DFT results

amorphous HfO2 with 6.7 OH per nm², reaction [C6H6N]* + Hf(OiPr)4 → OiPr* + [C6H6N]Hf(OiPr)3 (Hf(OiPr)4 = tetraisopropoxohafnium) at a full inhibitor layer of aniline (bound by aniline + OH* → C6H6N* + H2O; 4.2 per nm²), less one molecule per cell,, 1.19 nm² cell
functional: r2SCAN+rVV10
remark: not checked against measurements; crowded by its periodic images; from a constrained structure, not a true saddle; one patch of a glass that a learned potential made
surface reaction barrier starting from the adsorbed state: 0.60 eV

TiN(111), with a full layer of O in the places of the next N, and H on one O in three, carrying the product of O-H* + Ru(EtCp)2 → O-Ru(EtCp)* + EtCpH, H2 adsorbed, 0.93 nm² periodic slab model
functional: rev-vdW-DF2//r2SCAN+rVV10
remark: not checked against measurements; the precursor's own reaction is doubtful; the reference surface relaxed to a lower form
molecular E$_{ads}$, negative for exothermic adsorption: -0.11 eV

amorphous SiO2 with 4.1 OH per nm², reaction O-H* + RuCpEt(CO)2 → O-Ru(C5H5)(CO)2* + C2H6 (RuCpEt(CO)2 = dicarbonyl(cyclopentadienyl)(ethyl)ruthenium) at a full inhibitor layer of acetic acid (bound by AcOH + OH* → C2H3O2* + H2O; 3.4 per nm²), 1.45 nm² cell
functional: HSE06-D3(BJ)//r2SCAN+rVV10
remark: not checked against measurements; a higher saddle may lie on the way; a spectator ligand has slipped on or left its metal; an unconfirmed saddle; one patch of a glass that a learned potential made; the slab has a lower form
energy of the transition state with respect to the separated reactants: 2.80 eV
surface reaction barrier starting from the adsorbed state: 3.56 eV
inhibitor-induced shift in transition-state energy (inhibited minus uninhibited surface, each at its best site): 2.74 eV